Simulation summary

When BaSe2S (space group P-421m) is calculated with r2SCAN and r2SCAN+rVV10, the static permittivity is 12.

In the lab, Bi2O3 (P21/c) shows a static permittivity of 18.2 (298 K, at 2 MHz). When alpha-Bi2O3 (space group P21/c) is calculated with DFT (r2SCAN), the static permittivity is 32.